Simulation summary

## orthorhombic CaYIr₂Ga (Imm2), strained +3% in shear between [001] and [100]
OFR2 results
N(E) within ~0.2 eV of EF: 0.536 states/eV per atom
total energy per atom referenced to zero strain: 1.655 meV atom⁻¹
tangential stress: 1.431 GPa

## tetragonal BaZn₄GeSi₂ (P4/mmm)
WC results
N(E) within ~0.2 eV of EF: 0.217 states/eV per atom